Calculated properties

r2SCAN predicts that oxygen vacancy in amorphous In–Ga–Zn–O (In:Ga:Zn = 1:1:2) (162-atom sample no. 8, Fermi level at the conduction band minimum, against ½O2) (remark: a learned potential made the glass; not checked against measurements) has a min. E$_f$ over sites (charge state +2) of 2.17 eV and a min. E$_f$ over sites (charge state 0) of 2.67 eV.
HISS predicts that O-site vacancy in a low-density amorphous InGaZnO$_4$ model (5.53 g/cm³) (168-atom sample no. 6, Fermi level at the conduction band minimum, against ½O2) (remark: a learned potential made the glass; not checked against measurements) has a min. E$_f$ over sites (charge state 0) of 2.50 eV.